Calculated properties

optB88-vdW predicts that eta-AuSn4 (001) (Ccce, #68) (13.0 Å thick film) (remark: doubtful: it includes the strain energy of another functional's geometry) has an E_surf of 0.5 J/m².
LDA gives orthorhombic Au3In2Bi (010) (Cmcm, #63) (11.5 Å thick film) (remark: doubtful: it includes the strain energy of another functional's geometry) an E_surf of 0.9 J/m².
PET-OMat-S (machine-learned potential) predicts that ilmenite-type NaMnCl3 (10-11) (16.2 Å thick film) has an E_surf of 0.2 J/m².
optB86b-vdW gives cubic Mg3Ga (111) (Pm-3m, #221) (12.4 Å thick film) (remark: doubtful: it includes the strain energy of another functional's geometry) an E_surf of 0.7 J/m².
SevenNet-0 (machine-learned potential) predicts that orthorhombic Mg4Sn3 (110) (Immm, #71) (7.9 Å thick film) has an E_surf of 0.3 J/m².
GGA-PBEsol gives tetragonal SrHg2In2 (100) (I4/mmm, #139) (4.6 Å thick film) an E_surf of 0.7 J/m².
HSE06 predicts that the (110) surface of Ta2W3 (P4/mmm) (9.0 Å film) (remark: doubtful: it includes the strain energy of another functional's geometry) has an E_surf of 3.3 J/m².
HSE06 predicts that orthorhombic MgB2C2 (001) (Pnnm, #58) (5.5 Å thick film) has an E_surf of 2.6 J/m².
r²SCAN gives monoclinic AuSnAs (100) (C2, #5) (16.7 Å thick film) an E_surf of 0.5 J/m².
r²SCAN gives hexagonal Zr2Zn2GaAl (11-20) (P-6m2, #187) (8.5 Å thick film) an E_surf of 1.8 J/m².
HSE06 gives tetragonal Rh2Pt (110) (I4/mmm, #139) (9.5 Å thick film) (remark: doubtful: it includes the strain energy of another functional's geometry) an E_surf of 2.5 J/m².
HSE06 gives orthorhombic WPt2 (001) (Cmcm, #63) (9.0 Å thick film) (remark: doubtful: it includes the strain energy of another functional's geometry) an E_surf of 2.2 J/m².